First-principles data

crystal & space group & system & functional & remark & result \\
\hline
SiHCH$_{3}$* → CH$_{3}$* + SiH* step on the Si-terminated IrSi(011) surface, indexed with b < a < c & - & - & RPBE//rev-vdW-DF2 & - & forward barrier E$_{a}$,fwd, referenced to the adsorbed reactant 0.88 eV \\
a-InGaZnO$_{4}$ (cooling rate 270 K/ps) & - & H atom (neighbours Zn at 1.70 Å (which has 4 O); nearest O at 2.33 and 2.37 Å) with the most spin in its sphere at interstitial H (charge 0; as H on metal; nearest metals Zn at 1.7 Å, Ga at 2.4 Å, Zn at 2.5 Å, Ga at 2.8 Å and In at 3.0 Å) & LAK on r2SCAN geometries & a learned potential made the glass; the structure isn't a minimum in HSE06; this form is never the stable one in HSE06 & s-like net spin within the atom's PAW radius 0.231 electrons \\
aqueous-phase deprotonation reaction [V(OH)(H$_{2}$O)$_{5}$]²⁺ → [V(OH)$_{2}$(H$_{2}$O)$_{4}$]⁺ + H⁺ & - & - & ωB97M-V/SMD//B3LYP-D4 with 12 explicit outer waters & this method missed its lab check; the method's mean absolute error on like measurements is 1.6 log units & pK_a at 25 °C 3.7; standard Gibbs energy of reaction (Δ$_{r}$G°) at 25 °C 21.2 kJ mol⁻¹ \\
regular Ga-O bond near the interface of amorphous SiO2 on β-Ga2O3(010) & - & 1.5 Å into the β-Ga2O3 from interface 1, total charge 0, reaction: Ga-O + H2 → Ga-H + H-O & HSE06 + transition-state theory with a kT/h prefactor & one path at one site in one model; not checked against measurements & log10 of the ZPE-corrected forward rate constant in s⁻¹ at 125 °C -2.9; log10 of the ZPE-corrected forward rate constant in s⁻¹ at 400 °C 3.8; log10 of the ZPE-corrected reverse rate constant in s⁻¹ at 125 °C 4.2; log10 of the ZPE-corrected reverse rate constant in s⁻¹ at 400 °C 8.0 \\
H_i defect in amorphous In-Zn oxide, cation ratio In:Zn = 5:1 & - & realization no. 1 of the 174-atom cell, electron chemical potential at the CBM, atomic reference ½H$_{2}$ & r2SCAN & a learned potential made the glass; the activation energy is too high, to judge by measurements & E$_{form}$,min + E$_{mig}$ (long-range), charge +1 -0.52 eV \\
amorphous InGaZnO_x (In/Ga/Zn molar ratio 1/1/2) & - & O atom (bonded to 1 In and 3 Zn; 2.66 Å from the defect) at an O vacancy holding two H (charge 0; as two H on metals; the missing O was bonded to 2 In and 2 Zn; nearest metals Zn at 1.8 Å, In at 2.2 Å, In at 2.4 Å, Zn at 3.0 Å and Ga at 3.4 Å) & LAK on r2SCAN geometries & such values missed their lab check; a learned potential made the glass & ¹⁷O C_Q 1.15 MHz \\
the reaction CH2* → CH* + H* on Al-terminated θ-CuAl2(001) & - & - & harmonic transition-state theory on optB88-vdW//rev-vdW-DF2 & the same calculation in rev-vdW-DF2 missed its lab check on barriers; the surface itself rearranges & lg(k$_{fwd}$/s⁻¹) at 200 °C 0.3; lg(k$_{fwd}$/s⁻¹) at 300 °C 2.6; lg(k$_{fwd}$/s⁻¹) at 400 °C 4.2; log₁₀(k_−1/s⁻¹), reverse step, per site with θ = 1 for each reacting adsorbate, T = 300 °C 4.2 \\
CH$_{3}$F(ads) on NiSi(111) with Ni/Si termination & - & - & rev-vdW-DF2 & - & zero-point energy change on adsorption (ΔZPE) 0.02 eV; q$_{Bader}$(ads) -0.04 e; adsorption-induced work function change at a coverage of one adsorbate per 1.16 nm² -0.33 eV; ω$_{max}$ of the adsorbate (harmonic) 3039 cm-1 \\
hydroxylated MgO(111), 13.1 bridging OH/nm² & - & reaction O-H* + Hf(NMe2)4 → O-Hf(NMe2)3* + HNMe2 (first ligand exchange), lateral cell area of 0.91 nm² & r2SCAN+rVV10 & not checked against measurements & binding energy before reaction (negative if bound) -1.07 eV; ΔE$_{rxn}$ from the separated reactants to the separated products -1.98 eV; energy of reaction from isolated reactants to isolated products, at the best site identified -2.05 eV; energy of the adsorbed products relative to the separated reactants, before desorption -1.98 eV \\
gas-phase ion-pair formation e⁻ + acac → CH3C(O)CHCO⁻ + CH3⁺ + e⁻ & - & parent molecule: the neutral radical of the acetylacetonato ligand & CCSD(T)//ωB97X-D3(BJ) & not checked against measurements & 0 K thermochemical limit for the reaction 10.32 eV \\
intermetallic MoPt$_{2}$ & Immm & r2SCAN-optimized geometry with lattice parameters a < b < c & HSE06 & the lattice has imaginary phonons at 295 K in one or more functionals & average carrier speed at the Fermi level 7.35 ×10⁵ m/s \\
gas-phase reaction Al(dmap)I2 → Al(CH3N(CH2)CH3)I2 + CH3CHO & - & dmap: 1-dimethylamino-2-propoxide & PBE0-D3(BJ) & the same calculation in ωB97M-V missed its lab check on main-group barriers; the saddle lies below the separated products & ΔH‡_298 (single step) 258.0 kJ mol⁻¹; ΔS‡(298 K, 1 bar), single step 20 J/(mol K) \\
gas-phase dissociative electron attachment e⁻ + MoO2Cl(OtBu) → MoO2Cl + OtBu⁻ & - & - & B2GP-PLYP-D3(BJ)//ωB97X-D3(BJ) & not checked against measurements & 0 K thermochemical limit for the reaction 2.79 eV \\
gas-phase reaction BCl2(OH) → BCl2 + OH & - & - & PBE0-D3(BJ) & - & r(B-O), leaving ligand, reactant geometry 1.341 Å; total Mayer-Wiberg bond order to the leaving ligand 1.20; relaxed force constant of the bond that breaks 681 N/m; sum of Bader atomic charges over the leaving ligand in the reactant -0.78 e; ΔE$_{elec}$ for dissociation into unrelaxed fragments 619 kJ mol⁻¹ \\
balanced reaction RuO$_{4}$(g) + 8 N$_{2}$H$_{4}$(g) ⟶ Ru(s) + 4 H$_{2}$O(g) + 4 H$_{2}$(g) + 8 NHNH(g) & - & - & CCSD(T) with measured sublimation enthalpies & - & 298 K reaction enthalpy 0.51 eV \\
clean tungsten (110) surface & - & MoCl5 adsorbed on a full inhibitor layer of 1,2,4-triazole (bound by triazole → C2H3N3*; 2.7 per nm²), less one molecule per cell,, slab cell with a surface area of 1.48 nm² & optB88-vdW//r2SCAN+rVV10 & not checked against measurements & energy of molecular adsorption, with negative values meaning bound -6.11 eV \\
m-zirconia & - & Cl$_{\mathrm{O}}$-N$_{\mathrm{O}}$, charge 0, on the O site with 3 Zr at 2.05 to 2.16 Å and the O site with 4 Zr at 2.15 to 2.27 Å, atom: N with 4 Zr at 2.12 to 2.21 Å and 4 O at 2.56 to 2.72 Å, part of the defect & r2SCAN ΔSCF & such values missed their lab check & N 1s core-level binding energy shift relative to substitutional N on the O site in charge state -1 0.25 eV; initial-state component of the N 1s XPS chemical shift, referenced to nitrogen substituting for oxygen in the -1 charge state 0.27 eV; final-state component of the N 1s CLS (vs. N_O with q = -1) -0.02 eV \\
diamond cubic Si & Fd-3m & Cr on Si's site, neutral, 2 unpaired electrons & PBEsol (partly with r2SCAN force constants) + T-matrix and Boltzmann transport & the same calculation in r2SCAN missed its lab check; leaves out scattering by the defect's spin or reorientation; from a small supercell, whose images affect the defect strongly & concentration of defects at which the phonon thermal conductivity at 300 K falls by 10% 5.3e+18 per cm³; concentration of defects at which the phonon thermal conductivity at 300 K falls by 50% 1.2e+20 per cm³ \\
reactant complex of the gas-phase oxidative addition Mo(CH2CHCH2)Cp(CO) + CH3CH2I → Mo(CH2CHCH2)(C2H5)CpI(CO) & - & S = 0 & ωB97M-V//ωB97X-D3(BJ) & not checked against measurements & ΔH(298 K) relative to separated reactants -94.0 kJ mol⁻¹ \\
the aqueous cleavage of the Si-Ge bond of SiH2(OH)-Ge(SiH3)3 (a cluster model of SiGe) by water & - & 3 further explicit waters, in pure water, associative path & ωB97M-V/SMD//B3LYP-D4 & this method missed its lab check; the vibrations don't confirm a saddle & electronic energy change from the separated reactants to the first transition state (forming the Si-O bond) 5.4 kJ mol⁻¹ \\
non-crystalline HfO$_{2}$ with 6.7 surface OH groups per square nanometer & - & tetrakis(dimethylamido)hafnium adsorbed on a full inhibitor layer of trichloro(propyl)silane (bound by Si(nPr)Cl3 + H* → SiC3H7Cl2* + HCl; 2.5 per nm²), slab cell with a surface area of 1.19 nm² & optB88-vdW//r2SCAN+rVV10 & not checked against measurements; one patch of a glass that a learned potential made & energy of molecular adsorption, with negative values meaning bound -1.17 eV \\
gaseous Nb(OH)2 & - & name: dihydroxoniobium & ωB97X-D3(BJ) & - & ZPE 0.700 eV; harmonic frequency of the softest vibrational mode 43 cm-1; largest harmonic wavenumber 4009 cm-1 \\
HfZrO$_{4}$ (HZO) & Pc & Ti$_{\mathrm{Hf}}$, polar orthorhombic phase, Hf and Zr in alternate (001) planes, charge +1, spin 1/2, about C1 symmetry, nucleus: Ti with 7 O at 1.89 to 2.30 Å, part of the defect, 2.14 Å from the atom with the most spin & PBEsol on HSE06 geometries & transition-metal guests' couplings missed their lab check; a lower, rearranged state exists; the orbital term is left out, and may be large & anisotropic HFCC b(⁴⁷Ti) in A∥ = A$_{iso}$ + 2b -0.10 MHz \\
amorphous In2O3 & - & O atom (bonded to 4 In; 3.44 Å from the defect) at interstitial H (charge -1; as a hydroxyl; nearest metals In at 2.4 Å, In at 2.5 Å, In at 2.6 Å, In at 2.8 Å and In at 3.1 Å) & HSE06 on r2SCAN geometries & such values missed their lab check; a learned potential made the glass; the structure isn't a minimum in HSE06; metals trap two of the electrons, and in HSE06 such forms are almost never as stable as charge +1; includes a lasting rearrangement of the glass & ¹⁷O C_Q 3.02 MHz \\
fcc platinum & - & diffusion of Pt-site Mg via Pt vacancies, path: the lowest for long-range travel & PBEsol & a rival form or path lies close; this method missed its lab check & lowest eigenvalue of the saddle-point elastic dipole tensor relative to the orientation-averaged ground state (positive for lattice expansion) 0.0 eV; intermediate principal value of the saddle-point elastic dipole tensor relative to the orientation-averaged ground state (positive = expansive) 4.3 eV; largest principal value of the saddle-point elastic dipole tensor relative to the orientationally averaged ground-state dipole tensor (positive for lattice expansion) 12.7 eV \\
the gas-phase reaction As(OEt)3 + NH3 → As(NH2)(OEt)2 + EtOH & - & - & CCSD(T)//PBE0-D3(BJ) & not checked against measurements & molar enthalpy of reaction, Δ_rH_m, at 298 K 29.7 kJ mol⁻¹ \\
amorphous Si$_{3}$N$_{4}$ film surface with NH$_{2}$ and NH site densities of 4.3 and 4.3 nm⁻², respectively & - & reaction HexSH → C6H13S* + H* (by S-H scission, opening one of the surface's Si-N bonds; HexSH = hexanethiol), slab cell with a surface area of 1.16 nm² & r2SCAN+rVV10 & not checked against measurements; its edge-sharing tetrahedra may be unusually reactive; one patch of a glass that a learned potential made; the slab has a lower form & reaction energy with the products still adsorbed, referenced to the separated reactants -0.88 eV \\
4H-silicon carbide & P6$_{3}$mc & Mg$_{\mathrm{Si}}$-H$_{\mathrm{i}}$, 4H polytype, charge -1, on the Si site with 4 C at 1.88 to 1.89 Å, atom: C with 1 H at 1.09 Å, 3 Si at 1.87 to 1.88 Å and 1 Mg at 2.55 Å, 1.1 Å from the defect & r2SCAN & - & QTAIM atomic charge of C in the ground state -2.04 e; defect-induced change in the Bader charge on carbon 0.69 e \\
5-layer stack of WSe2 in AbA CaC AbA BaB AbA stacking & - & stacking order: bottom → top, anions: uppercase & HSE06 on r2SCAN+rVV10 geometries & not checked against measurements & computed band-gap energy 1.62 eV \\
Mo & Im-3m & jump of one solute Ta atom into a neighboring Mo vacancy, 2.73 Å jump with fractional vector 0.5, 0.5, 0.5 & RPBE + a wind-force scattering model & the same calculation in r2SCAN missed its lab check; its sign is often wrong in transition metals & electron-wind coefficient K = Z*$_{wind}$ ρ for current along the jump (negative for a push along the electron flow) 86 μΩ·cm \\
TS1 for Si–Ge bond cleavage in SiH$_{2}$(OH)-GeH$_{3}$ (SiGe cluster model) by aqueous OH⁻ & - & 3 further explicit waters, etchant at 1 mol/L, associative path; at this point: Si-O forms & B3LYP-D4/C-PCM & - & Si–Ge distance to the leaving group 2.387 Å; modulus of the imaginary frequency ω$_{i}$ 54 cm-1; silicon–oxygen separation along the forming bond 2.692 Å; bond angle between the attacking and departing groups 75 deg \\
rutile tin dioxide & - & Bi$_{\mathrm{Sn}}$ & HSE06 & this charge state isn't settled & closest bismuth–oxygen distance, charge state +1 2.07 Å; displacement of Bi from the lattice site in charge state +1 0.00 Å; closest bismuth–oxygen distance, charge state -1 2.23 Å; displacement of Bi from the lattice site in charge state -1 0.00 Å \\